DFT results

We ran HSE06 on TaBaO3 (Pm-3m, No. 221) and found that its calculated energy band gap is 0.00 eV.

When Ba2BN2Br (R-3m, No. 166) is calculated with r²SCAN, the theoretical density is 4.271 g/cm3, the nearest-neighbor distance averaged over all atoms is 2.143 Å, the lattice parameter along the a axis is 4.390 Å, the unit-cell edge length c is 27.49 Å and the mean distance between the bromine site and the 6 closest atoms is 3.475 Å.

When K2Ca2SbBi (P4mm, No. 99) is calculated with HSE06, the lowest optical phonon frequency at Γ (imaginary shown as negative) is 49.04 cm-1.

When Ga2Al4PNAs4 (Cm) is calculated with HSE06, the minimum first-shell coordination distance d_min of Al is 1.929 Å and the longest Al–neighbour distance in the first coordination sphere is 2.418 Å.